Computed values

Formula & Space group & System & Method & Nearest B–Si separation [Å] & Nearest B–Mo separation [Å] & B offset from the nearest ideal Si position [Å] \\
\hline
Mo₃Si & Pm3̄n & Bᵢ center, B at its preferred site, with 1 Si and 4 Mo in its coordination shell & DFT-r2SCAN & 1.82 & 1.94 & 1.23 \\